| Compound | Symmetry | System | Theory | Calculated band gap [eV] |
|---|---|---|---|---|
| Ga4Al2PSb5 | P3m1 | - | TPSSh | 0.48 |
| In2Ga2AsSb3 | Pmm2 | (100) in-plane biaxial strain of -2% | r2SCANh | 0.33 |
| Ti3S2Se4 | P3m1 | - | DFT (LDA) | 0.00 |
| WMoPt2 | P4/mmm | using the WMoRh2 cell parameters | HSE03 | 0.00 |
| SrAl2Se4 | I422 | using the CaAl2Se4 cell parameters | DFT-HSE06 | 3.89 |
| Y2O2Te | I4/mmm | +0.8% biaxial strain in the (110) plane | DFT-r2SCAN | 1.41 |
| B3P2Sb | P3m1 | under biaxial strain of +1% in the (0001) plane, other dimensions fixed | PBE0 | 1.70 |
| MgCd3SeTe2S | Pm | - | DFT-HSE06 | 1.22 |
| Zr2Pt2Se7Te | P3m1 | uniaxially strained by +1.5% along [1-100], zero transverse strain | HSE06+D3(BJ) | 0.00 |
| TiPtRhZn | I-4m2 | on the lattice of TiPtNiZn | DFT (LDA) | 0.00 |
| CoPt4 | I4/mmm | - | DFT-r2SCAN | 0.00 |
| MgAg2GeS4 | I-42m | - | DFT-HSE06 | 2.00 |